Within rev-vdW-DF2, the transition state for carbon diffusion into ferromagnetic cobalt(0001) (2.1 C/nm², most stable subsurface site at depth ≤ 2.15 Å ↔ most stable site at depth 2.15–4.3 Å) is found to have a height of the carbon atom over the uppermost atoms of the pristine surface of -1.79 Å, a shortest C–Co distance of 1.72 Å, an AIM atomic charge q_C of -0.64 e and a change in the slab's magnetic moment of -3.1 μB.